| compound | system | functional | remark | ⁷¹Ga QCC (C_Q) [MHz] | η_Q |
|---|---|---|---|---|---|
| amorphous InGaZnO4 with a low mass density of 5.53 g cm⁻³ | Ga atom (neighbours O at 1.83, 1.87, 1.88 and 2.34 Å; H at 1.69 Å; nearest metal Ga at 2.93 Å; 1.69 Å from the defect) at an O vacancy holding one H (charge +1; as H on metal; the missing O was bonded to 1 In, 1 Ga and 2 Zn; nearest metals Ga at 1.9 Å, Zn at 2.0 Å, In at 2.3 Å, Zn at 2.6 Å and Ga at 3.5 Å) | r2SCAN | such values missed their lab check; a learned potential made the glass | 20.3 | 0.51 |